WSSe in Cm, neutral W vacancy (next to 1 S and 5 Se), relative to the pure elements, supercell of 24 atoms; LDA (remark: doubtful: it includes the strain energy of another functional's geometry); formation enthalpy 4.9 eV
Al<sub>3</sub>PAs<sub>2</sub> in C222, neutral Li in an interstitial position, relative to the pure elements, supercell of 24 atoms; LDA (remark: doubtful: it includes the strain energy of another functional's geometry); formation enthalpy 0.1 eV
intermetallic Ru<sub>2</sub>GaAl in P4/mmm, neutral Al vacancy, relative to the pure elements, supercell of 32 atoms; PBEsol; formation enthalpy 4.4 eV
SnSi3 in Pmma, neutral Sn vacancy, 32-atom cell, Si-rich; PBEsol (remark: doubtful: it includes the strain energy of another functional's geometry); formation enthalpy 1.3 eV
La<sub>2</sub>SbBi in R-3m, neutral Bi on the Sb site, relative to the pure elements, supercell of 28 atoms; MACE-MPA-0 (machine-learned potential); formation enthalpy 0.4 eV
Si<sub>3</sub>Ge<sub>3</sub>N<sub>8</sub> in Pm, neutral Si vacancy (site 1 of 3), relative to the pure elements, supercell of 28 atoms; PBE (remark: doubtful: it includes the strain energy of another functional's geometry); formation enthalpy 10.9 eV
lithium strontium hafnium germanide Li<sub>2</sub>SrHfGe<sub>2</sub> in P-62m, neutral Ge on the Li site, relative to the pure elements, supercell of 36 atoms; r2SCAN (remark: doubtful: it includes the strain energy of another functional's geometry); formation enthalpy 0.9 eV
CsCl-type MnHg in Pm-3m, neutral Mn-on-Hg antisite, 32-atom cell, Hg-rich; PBE; formation enthalpy 0.0 eV
nickel copper antimonide NiCuSb<sub>2</sub> in P-3m1, neutral Cu on the Ni site, relative to the pure elements, supercell of 36 atoms; vdW-DF-cx (remark: doubtful: it includes the strain energy of another functional's geometry); formation enthalpy 0.7 eV
InGaNAs in P3m1, neutral As vacancy, relative to the pure elements, supercell of 36 atoms; r2SCAN; formation enthalpy 2.3 eV
lead tin oxide PbSnO<sub>2</sub> in P4mm, neutral Pb vacancy, relative to the pure elements, supercell of 32 atoms; SevenNet-0 (machine-learned potential) (remark: doubtful: it includes the strain energy of another functional's geometry); formation enthalpy 1.8 eV
tungsten iron boride WFe<sub>2</sub>B<sub>3</sub> in Amm2, neutral B vacancy (site 2 of 4), relative to the pure elements, supercell of 36 atoms; MACE-MPA-0 (machine-learned potential); formation enthalpy 0.8 eV
InAlNSb in P3m1, neutral Sb on the Al site, relative to the pure elements, supercell of 36 atoms; PET-MAD-S 1.6 (machine-learned potential); formation enthalpy 2.3 eV
Ti<sub>8</sub>Si<sub>7</sub>Ge in P2/m, neutral Ti vacancy (next to 8 Si and 4 Ti), relative to the pure elements, supercell of 32 atoms; PET-OMAD-S (machine-learned potential) (remark: doubtful); formation enthalpy 1.4 eV
Al3V3N8 in Pm, neutral N vacancy (site 8 of 8), 28-atom cell, from the pure elements; LDA (remark: doubtful: it includes the strain energy of another functional's geometry); formation enthalpy 3.8 eV
Na<sub>2</sub>Al<sub>2</sub>SiGe in P4mm, neutral Na on the Ge site, relative to the pure elements, supercell of 24 atoms; PET-OMAD-S (machine-learned potential); formation enthalpy 2.1 eV
hafnium zirconium carbide HfZrC<sub>2</sub> in R-3m, neutral Zr vacancy, relative to the pure elements, supercell of 28 atoms; r2SCAN; formation enthalpy 9.6 eV
magnesium zinc oxide MgZnO<sub>2</sub> in R-3m, neutral O vacancy, relative to the pure elements, supercell of 28 atoms; MACE-MPA-0+D3(BJ) (machine-learned potential); formation enthalpy 6.0 eV
TaMoS<sub>2</sub>Se<sub>2</sub> in P-6m2, neutral Se vacancy, relative to the pure elements, supercell of 24 atoms; r2SCAN+D3(BJ); formation enthalpy 3.2 eV
Nb3Mo5N8 in Pmm2, neutral Mo vacancy (site 4 of 4), 32-atom cell, from the pure elements; PBE; formation enthalpy 2.0 eV
Si<sub>2</sub>GeN<sub>4</sub> in P2<sub>1</sub>/m, neutral Si vacancy (site 1 of 2), relative to the pure elements, supercell of 28 atoms; PBEsol; formation enthalpy 11.9 eV
W<sub>2</sub>Mo<sub>2</sub>S<sub>5</sub>Se<sub>3</sub> in Pm, neutral Se on the Mo site (next to 5 S and 1 Se), relative to the pure elements, supercell of 24 atoms; SevenNet-0+D3(BJ) (machine-learned potential); formation enthalpy 4.2 eV
C14 Mg2Y in P63/mmc, neutral Mg vacancy (site 1 of 2), 36-atom cell, Y-rich; PBEsol; formation enthalpy 1.2 eV
TiTaSi2 in P-6m2, neutral Ta vacancy, 36-atom cell, from the pure elements; r2SCAN+D3(BJ) (remark: doubtful: it includes the strain energy of another functional's geometry); formation enthalpy 2.2 eV